First-principles data

[DFT-r2SCAN] Sr2InGa3 (Fmmm, no. 69): cell volume per atom = 27.5 Å³/atom
[DFT-r2SCAN] Ti2Ag (I4/mmm, no. 139): Ti 3d PDOS per atom integrated over occupied states = 2.9, centre of gravity of the occupied Ti 3d states with respect to the Fermi energy = -1.39 eV, Ag 4d PDOS per atom integrated over occupied states = 9.7, centre of gravity of the occupied Ag 4d states with respect to the Fermi energy = -5.44 eV
[r²SCAN+rVV10] LaAlTe2 (Pm, no. 6): electron density-of-states effective mass = 0.75 m0, CB effective density of states at 300 K = 1.6e+19 cm⁻³, energy separation to the next conduction band = 0.70 eV, hole effective mass mp* = 0.20 m0, hole density-of-states effective mass = 0.44 m0, NV (300 K) = 7.3e+18 cm⁻³
[DFT-r2SCAN] Hf2TiNi2Pd2As4 (Pm): modulus of rigidity = 61.1 GPa, Young modulus = 161 GPa, negative ratio of transverse to axial strain = 0.31, density = 9.46 g/cm3, bulk modulus = 142 GPa, A^U = 0.13
[DFT-r2SCAN] Nb2CuGa (P4/mmm, no. 123): mean Bader charge on niobium atoms = 0.66 e, mean Bader charge on copper atoms = -0.69 e, mean Bader charge on gallium atoms = -0.63 e
[DFT-r2SCAN] TiPd2Zn (I4/mmm, no. 139): bulk modulus B = 173 GPa
[r²SCAN+rVV10] TaWS4 (Cmm2, no. 35): closest W–S contact distance = 2.41 angstrom, closest Ta–S contact distance = 2.44 angstrom
[r²SCAN+U] MnAlO3 (P-1, no. 2): electron mass 8° off the c-axis = 4.0 m0, me* at 14° from [11−1] = 7.8 m0
[r²SCAN+rVV10 shifted to the HSE06 gap] YSc3Te6 (P21/m, no. 11): calculated absorption threshold measured from the band-gap energy = 0.43 eV, optical absorption edge at 10 μm⁻¹ (direct transitions only) = 1.84 eV, direct optical absorption coefficient α at λ = 589 nm = 22 per μm, ideal solar cell efficiency η (thickness L = 0.5 μm, direct absorption) = 17.1 %
[DFT-r2SCAN] Ca3Au5 (P-62m): product of resistivity and electron mean free path along the least favourable axis = 20.6 ×10⁻¹⁶ Ω m²
[DFT-r2SCAN] Li4AmAs2 (R-3m, no. 166): μ_0M_s = 0.64 T, spin polarization at EF = 100 %
[r²SCAN+U] Ca4MnO5 (I4/m, no. 87): E(VB) − E(VB−1) in the spin channel of the valence-band maximum = 0.00 eV